{"formula": "TaW2MoAs6", "sg": "Cm", "case": "neutral W-on-As antisite (next to 1 Mo and 3 W), 30-atom cell", "xc": "MS-B86bl", "DOS near EF (about ±0.4 eV) [states/eV per atom]": 0.437}
{"formula": "hexagonal GaPtCa", "sg": "P-6m2", "case": "(11-20) face, slab thickness = 4.3 Å", "xc": "r2SCAN+SOC", "vacuum work function [eV]": 3.23}
{"formula": "4H-cadmium dibromide", "case": "two-dimensional crystal, 1 ML", "xc": "HSE06+D3", "nearest-neighbor distance averaged over all atoms [angstrom]": 2.795, "vertical distance between the top and bottom atoms [angstrom]": 3.123, "unit cell dimension a [angstrom]": 4.015}
{"formula": "rhombohedral SnRh3Sr2", "sg": "R-3m", "case": "calcium replacing strontium, 1 out of 8", "xc": "PET-OMat-S (machine-learned potential)", "substitution energy E_sub [eV]": -0.33}
{"formula": "trigonal Ac2S2Te", "sg": "P-3m1", "case": "(10-11) face, slab thickness = 11.1 Å", "xc": "r²SCAN", "EA [eV]": 1.40}
{"formula": "Cu2CdGeSeS3", "sg": "Cm", "xc": "MACE-MPA-0 (machine-learned potential)", "K0 [GPa]": 62}
{"formula": "trigonal SrSiV2O8", "sg": "P-3", "xc": "GGA-PBEsol", "K0 [GPa]": 79}
{"formula": "orthorhombic MoTi3Si4", "sg": "Cmc21", "case": "(010) face, slab thickness = 9.9 Å", "xc": "WC", "computed band gap [eV]": 0.00}
{"formula": "tetragonal TaHfScO6", "sg": "P42nm", "xc": "r²SCAN", "unit cell dimension a [angstrom]": 4.789, "c [angstrom]": 9.481}
{"formula": "tetragonal TaZr2Si2", "sg": "P4/mbm", "case": "(100) face, slab thickness = 6.8 Å", "xc": "GGA-PBEsol", "surface energy γ [J/m^2]": 2.80}
{"formula": "pseudobrookite TiSc2O5", "xc": "BLYP", "remark": "doubtful: it includes the strain energy of another functional's geometry", "ΔHf [eV atom⁻¹]": -3.53}
{"formula": "orthorhombic Bi2Ca3NaH", "sg": "Immm", "xc": "LDA", "remark": "doubtful: it includes the strain energy of another functional's geometry", "ΔHf [eV atom⁻¹]": -0.89}
{"formula": "orthorhombic SnPd7P2", "sg": "Fmmm", "case": "(110) face, slab thickness = 4.0 Å", "xc": "HSE", "computed band gap [eV]": 0.00}
{"formula": "orthorhombic V2TiC", "sg": "Cmcm", "xc": "GGA-PBEsol", "ΔHf [eV atom⁻¹]": -0.44}
{"formula": "Ta2Te3", "case": "two-dimensional crystal", "xc": "r2SCAN+SOC", "vacuum work function [eV]": 4.72}
{"formula": "tetragonal Sn2Ru", "sg": "I4/mcm", "case": "(100) face, slab thickness = 6.4 Å", "xc": "HSE", "DOS near EF (about ±0.2 eV) [states/eV per atom]": 0.197}